Simulation summary

Crystal	Space group	Case	Functional	Result
platinum dialuminide	Fm-3m, cubic	fluorite structure, equibiaxial tensile strain in the (111) plane, relaxed along the plane normal	DFT-PBEsol	mean in-plane true stress σ<sub>∥</sub> (biaxial ε = 0.8%) 1.56 GPa; mean in-plane true stress σ<sub>∥</sub> (biaxial ε = 2%) 3.77 GPa; mean in-plane true stress σ<sub>∥</sub> (biaxial ε = 4%) 7.59 GPa; mean in-plane true stress σ<sub>∥</sub> (biaxial ε = 6%) 11.1 GPa
Co	P63/mmc	in biaxial tension in (0001), equal strains in the plane, free along its normal	DFT (r2SCAN)	mean in-plane true stress σ<sub>∥</sub> (biaxial ε = 0.8%) 3.79 GPa; mean in-plane true stress σ<sub>∥</sub> (biaxial ε = 2%) 8.78 GPa; mean in-plane true stress σ<sub>∥</sub> (biaxial ε = 4%) 15.3 GPa; mean in-plane true stress σ<sub>∥</sub> (biaxial ε = 6%) 19.0 GPa; mean in-plane true stress σ<sub>∥</sub> (biaxial ε = 8%) 20.6 GPa; mean in-plane true stress σ<sub>∥</sub> (biaxial ε = 8.5%) 20.9 GPa